With HSE06, we obtain for In substituting for Zn (9-fold site) in LaRh2Zn5 (Immm) (1 in 20) a DOS within ~0.4 eV of E_F of 0.385 states/eV per atom.
With r²SCAN, we obtain for a neutral Zr-on-Cr antisite in C15 ZrCr2 (Fd-3m) (24-atom cell) a DOS within ~0.4 eV of E_F of 0.849 states/eV per atom.
With r²SCAN, we obtain for neutral hydrogen in an interstitial position (H_{i}) in TlMg2 (#157) (54 atoms per supercell) a DOS within ~0.4 eV of E_F of 0.333 states/eV per atom.
With HISS, we obtain for Zr substituting for Hf in Hf4Ir3Cu (I4/mmm) (5% Zr) (remark: doubtful: the cells may differ in a second way, such as a distortion that only some of them made, so their differences needn't come from the stated change) a DOS within ~0.4 eV of E_F of 0.271 states/eV per atom.